First-principles data

Formula & Space group & Theory & Result \\
\hline
Ca₂Zn₇Ga & P4̄m2, #115 & r2SCAN & 300 K resistivity of 8-nm-wide square nanowires from r2SCAN, corrected for spin-orbit interaction where applicable 22.7 uOhm cm; electron transport relaxation time τtr at 300 K (Drude model, r2SCAN, incl. any SOC correction) 7.4 fs; phonon contribution to the resistivity at 77 K from Ziman's formula with the r2SCAN functional and any spin-orbit coupling (SOC) correction 3.08 uOhm cm; unscreened free-carrier plasma energy (r2SCAN meta-GGA, any SOC correction included) 6.48 eV; (1/ρ)(dρ/dT) of the phonon-limited resistivity at 300 K in r2SCAN with any SOC correction 0.349 % per K; ρ_max/ρ_min over directions (r2SCAN, SOC-corrected where applicable) 1.53 \\
CrB-type ZrSi & - & r2SCAN & 300 K resistivity of 8-nm-wide square nanowires from r2SCAN, corrected for spin-orbit interaction where applicable 32.4 uOhm cm; electron transport relaxation time τtr at 300 K (Drude model, r2SCAN, incl. any SOC correction) 27.1 fs; phonon contribution to the resistivity at 77 K from Ziman's formula with the r2SCAN functional and any spin-orbit coupling (SOC) correction 1.29 uOhm cm; unscreened free-carrier plasma energy (r2SCAN meta-GGA, any SOC correction included) 3.67 eV; phonon-limited (1/ρ)(dρ/dT) at T = 300 K 0.403 % per K; ρ_max/ρ_min over directions (r2SCAN, SOC-corrected where applicable) 1.31 \\